Simulation summary

formula, case, functional, remark, result
"freestanding Hf0.5Zr0.5O2 membrane with (010) faces and 6 cation layers, derived from the polar oIII polymorph (Pca2_1)", "spontaneous polarization along c, Hf/Zr/Hf/Zr plane sequence, top and bottom surfaces each with 1 HF added per 27 Å²", r²SCAN+rVV10, not checked against measurements, "specific surface energy (mean of both faces, relative to the crystal and free HF at 0 K) 0.70 J/m^2; ΔE vs. bulk m-phase (P21/c) and free HF at 0 K 230.9 meV per cation; bulk energy difference ΔE, parent phase minus monoclinic (P21/c) phase 38.7 meV per cation; binding energy per adsorbed HF relative to the pristine film (negative for favorable binding) -2.496 eV"
"freestanding ZrO2 membrane with (011) faces and 4 cation layers, derived from the polar oIII polymorph (Pca2_1)", "polar along c, each face carrying 3 H2O per 38 Å² cell, with 1 H⁺ fewer on the positive face and 1 more on the negative face", r²SCAN on r²SCAN+rVV10 geometries, not checked against measurements, "specific surface energy (mean of both faces, relative to the crystal and free H2O at 0 K) -0.16 J/m^2; ΔE vs. bulk m-phase (P21/c) and free H2O at 0 K -46.9 meV per cation; bulk energy difference ΔE, parent phase minus monoclinic (P21/c) phase 50.0 meV per cation"
"substrate-free HfO2 film 6 cation layers thick, cut parallel to the (100) plane of the antipolar Pbca crystal", "planes indexed using lattice constants 10.0, 5.2, 5.0 Å, after adsorption of 1 HCl on each face of the 26 Å² cell", LDA on r²SCAN+rVV10 geometries, not checked against measurements, "specific surface energy (mean of both faces, relative to the crystal and free HCl at 0 K) 0.77 J/m^2; ΔE vs. bulk m-phase (P21/c) and free HCl at 0 K 239.7 meV per cation; bulk energy difference ΔE, parent phase minus monoclinic (P21/c) phase 28.9 meV per cation; binding energy per adsorbed HCl relative to the pristine film (negative for favorable binding) -2.294 eV"